First-principles data

Compound, Space group, System, Theory, Calculated band-gap energy [eV]
Au3Ni4In2, C2/m, -2% biaxial strain in the (001) plane, HSE06, 0.00
AgTeS2, Pmn21, +2% biaxial strain in the (010) plane, r2SCAN+SOC, 0.00